compound  space group  system  functional  remark  result
trigonal Hf2C  P-3m1  (0001) surface plane  r²SCAN  -  surface energy 1.9 J/m²
monoclinic Cu15Al16Si4O40  Cm  -  r²SCAN+U+rVV10  -  volume 11 Å³ per atom
Cd2AlTaO6  R-3  -  r²SCAN  -  shear modulus 97 GPa; Young's modulus 252 GPa
tetragonal Be8PbGe7P16  P-4  -  r²SCAN  -  volume 18 Å³ per atom
triclinic Cs8Zr4Ti12O35Te  P1  -  HSE  -  calculated band gap 3.2 eV
monoclinic Cu16Zn8InSn7HTe7Se24  Cm  -  HSEsol  -  calculated band gap 0.7 eV
monoclinic TlPbY15Ni15O56  C2/m  -  r²SCAN+U  -  volume 11 Å³ per atom
monoclinic Rh2Ge3O9  C2/c  -  r²SCAN  -  magnetic moment 0.0 μB per atom
IrSi  P213  -  r²SCAN  -  magnetic moment 0.0 μB per atom
CsV7Cr2Sn7Sb4  Cmmm  -  r²SCAN+rVV10  -  volume 23 Å³ per atom
triclinic CdZnSn2O6  P-1  -  HSE  -  calculated band gap 3.0 eV
hexagonal Ca2ThF6  P63/mmc  (11-21) surface plane  r²SCAN+rVV10  may be polar  surface energy 0.7 J/m²